{"compound": "bilayer of SnSSe (Se-Sn-S from the bottom) on GaSe midway between AbbA BcA and AbbA CaB stacking", "system": "sites lettered from the bottom, anions in capitals, strained to a common lattice", "method": "DFT (LDA)", "remark": "not checked against measurements", "stacking energy ΔE referenced to AbbA BcA [meV per unit cell]": 18.32, "d_int (distance between the layers' facing atomic planes) [Å]": 3.154, "change in electrostatic potential from the bottom vacuum to the top vacuum [mV]": -358.8}
{"compound": "parallel bilayer of MgBr2 on GaSe midway between AbbA BcA and AbbA CaB stacking", "system": "sites lettered from the bottom, anions in capitals, strained to a common lattice", "method": "DFT (LDA)", "remark": "not checked against measurements", "stacking energy ΔE referenced to AbbA BcA [meV per unit cell]": 11.86, "d_int (distance between the layers' facing atomic planes) [Å]": 3.285, "change in electrostatic potential from the bottom vacuum to the top vacuum [mV]": 112.1}